{"formula": "the reaction Ru(cymene)(tmm)* → Ru(cyclo[C(C(CH3)2)CHCHC(CH3)CHCH])(tmm)* + H* on Ru(0001)", "case": "cymene: p-cymene, tmm: trimethylenemethane", "xc": "optB88-vdW//rev-vdW-DF2", "remark": "this method puts whole depositions too far uphill", "reaction energy (each species adsorbed separately) [eV]": -2.89}
{"formula": "bare Mo(110)", "case": "reaction Mo(C6H6)2 → C12H11Mo* + H* (by C-H scission) at a full inhibitor layer of (dimethylamino)trimethylsilane (bound by SiMe3(NMe2) → SiC5H14N* + ½ H2; 2.0 per nm²), 1.54 nm² cell", "xc": "r2SCAN+rVV10", "remark": "not checked against measurements; a structure isn't fully relaxed; the inhibitors move aside, over an unknown barrier", "reaction energy (from the separated reactants to the adsorbed products) [eV]": -0.87}
{"formula": "reaction Si3H8* → SiH3SiH2* + SiH3* on Si-terminated tetragonal MoSi2(112) precovered with 16.9 Si per nm²", "case": "lateral cell area: 1.24 nm²", "xc": "r2SCAN+rVV10//rev-vdW-DF2", "remark": "not checked against measurements; the surface itself rearranges; the layer rearranges into a lower form than its reference; the layer has a lower arrangement that the search missed", "reaction energy (each species adsorbed separately) [eV]": -1.62}
{"formula": "surface reaction Si2H6(ads) → SiH3SiH2(ads) + H(ads) on C49-TiSi2(021) with Si termination (lattice parameters a < c < b)", "xc": "r2SCAN+rVV10//rev-vdW-DF2", "remark": "not checked against measurements", "reaction energy (each species adsorbed separately) [eV]": -1.38}